Compound; Space group; System; Theory; Change in total supercell magnetisation on introducing a vacancy [Bohr magnetons]
3C-SiC; -; neutral vacancy on the silicon sublattice (VSi); r²SCAN; 0.00
Li4Ag5CuCd4In10S24; No. 81; neutral vacancy on the copper sublattice (VCu); r2SCAN+rVV10; 0.00
TiAs2O5; No. 60; neutral vacancy on the oxygen sublattice (VO); HSE06; 0.00
half-Heusler ZrPdBi; -; neutral vacancy on the zirconium sublattice (VZr); r²SCAN; 0.00
La3MnSi5; No. 43; neutral vacancy on the manganese sublattice (VMn); r²SCAN; -3.99
KSrCaYTe4; No. 74; neutral vacancy on the tellurium sublattice (VTe); r2SCAN+rVV10; 0.00
Sr9In2As6Te3; No. 59; neutral vacancy on the tellurium sublattice (VTe); r2SCAN+rVV10; 1.02
Cs2TlAgCl6; No. 225; neutral vacancy on the chlorine sublattice (VCl); r2SCAN+rVV10; 0.00
BaCa2(AsO4)2; No. 148; neutral vacancy on the oxygen sublattice (VO); HSE06; 0.00
Hf4Pt4InSn3; P-43m; neutral Sn vacancy; r²SCAN; 0.00
Ca7Cd4As4Te5; R-3m; neutral Te vacancy; r2SCAN+rVV10; 0.00
Mg21Ti6O26; No. 225; neutral vacancy on the titanium sublattice (VTi); r²SCAN; 0.00
Li3Mn3O8; No. 53; neutral vacancy on the oxygen sublattice (VO); r²SCAN; 2
patronite VS4; C2/c; neutral V vacancy; r2SCAN+rVV10; 1
La7Al8ThO24; R32; neutral O vacancy; r²SCAN; 0.00
Cd4ZnSe5; No. 160; neutral vacancy on the cadmium sublattice (VCd); r2SCAN+rVV10; 0.00
Li2Mg3Ni2AlO8; No. 2; neutral vacancy on the oxygen sublattice (VO); r2SCAN+U; 2
HgCd2ZnO4; No. 7; neutral vacancy on the cadmium sublattice (VCd); r²SCAN; 0.00
CaGd3N4; Pm-3m; neutral N vacancy; r²SCAN; 3
Hf5Ir2Cu3AlSn4; No. 5; neutral vacancy on the copper sublattice (VCu); r²SCAN; 0.00
GdRh3; No. 166; neutral vacancy on the rhodium sublattice (VRh); r²SCAN; -0.47
AcInO3; No. 62; neutral vacancy on the oxygen sublattice (VO); HSE06; 0.00
Sc2NiRu; No. 225; neutral vacancy on the nickel sublattice (VNi); r²SCAN; -0.09
chalcopyrite CdGeAs2; -; neutral vacancy on the cadmium sublattice (VCd); r²SCAN; 0.00
NaCd3O4; No. 221; neutral vacancy on the oxygen sublattice (VO); r²SCAN; -4.72
RbTaTeO6; No. 163; neutral vacancy on the oxygen sublattice (VO); HSE06; 0.00
Sr2LuNbO6 double perovskite; -; neutral vacancy on the oxygen sublattice (VO); r²SCAN; 0.00
CdAlSbS; No. 160; neutral vacancy on the sulfur sublattice (VS); r2SCAN+rVV10; 0.00
Ni27MnO28; No. 12; neutral vacancy on the nickel sublattice (VNi); r2SCAN+U; 0.00
KCdAs; No. 129; neutral vacancy on the cadmium sublattice (VCd); r²SCAN; 0.00
PdSn2; No. 216; neutral vacancy on the palladium sublattice (VPd); r²SCAN; 0.00
GeSi7C8; No. 156; neutral vacancy on the silicon sublattice (VSi); r²SCAN; 0.00